transition-state theory on r2SCAN+rVV10 run on clean cobalt (0001) surface, reaction [C4H9S]* + Hf(NMe2)4 → NMe2* + [C4H9S]Hf(NMe2)3 (Hf(NMe2)4 = tetrakis(dimethylamido)hafnium) at a full inhibitor layer of butanethiol (bound by BuSH → C4H9S* + ½ H2; 6.1 per nm²), 1.47 nm² cell, gas at 10 Pa (remark: not checked against measurements; a surface atom is drawn up, over an unknown barrier; an inhibitor lifts off the surface, over an unknown barrier; from a constrained structure, not a true saddle; with estimated vibrations) finished: log10 of the pre-exponential factor for the reaction from the adsorbed state in s⁻¹ at 250 °C = 9.9, decadic logarithm of the rate coefficient in s⁻¹ for reaction out of the adsorbed state at 250 °C = -33.6
scalar-relativistic Hartree-Fock run on an isolated pair of neutral S and Ag atoms, lowest electronic state found, relative to the separate atoms (remark: not checked against measurements) finished: pair potential V(r) at r = 0.6 Å = 798.6 eV, pair potential V(r) at r = 0.7 Å = 488.0 eV, pair potential V(r) at r = 0.8 Å = 294.1 eV, pair potential V(r) at r = 0.9 Å = 176.6 eV, pair potential V(r) at r = 1 Å = 108.7 eV, pair potential V(r) at r = 1.1 Å = 68.95 eV
ωB97X-D3(BJ) run on gaseous BMe(NMe2)2, name: bis(dimethylamino)(methyl)borane finished: zero-point energy = 5.689 eV
scalar-relativistic r2SCAN run on an isolated pair of neutral Tc and Ru atoms, lowest electronic state found finished: HOMO level at 0.3 Å separation = -4.28 eV, HOMO level at 0.35 Å separation = -3.59 eV, HOMO level at 0.4 Å separation = -3.45 eV, HOMO level at 0.45 Å separation = -3.93 eV, HOMO level at 0.5 Å separation = -4.74 eV, HOMO level at 0.6 Å separation = -4.05 eV